Within r²SCAN, HfTaN3 (Pnma) is found to have a mass density of 12.74 g/cm^3, an energy above the convex hull of competing phases of 87 meV atom⁻¹, an E_coh of 7.20 eV/atom and a density of states at the Fermi level of 0.07 per eV per atom. BaAl2As2 (P6_3/mmc) was studied in r²SCAN, where its volume equals 26.5 Å3/atom.